Calculated properties

We ran DFT-PBEsol on NiAg2Al4 (I4mm) and found that its density of states within about 0.4 eV of the Fermi level is 0.389 states/eV per atom.
We ran DFT-PBEsol on CsNaHgTe2 (I-4m2) and found that its elastic Debye temperature is 134.7 K.